Computed values

SnNb2O6 (C2/c); DFT-r2SCAN; minimum first-shell distance around Nb 1.838 Å; first-shell Nb bond distance (max.) 2.198 Å
Nb2PdSe6 (C2/m, monoclinic); r2SCAN+D3(BJ); minimum first-shell distance around Nb 2.577 Å; first-shell Nb bond distance (max.) 2.641 Å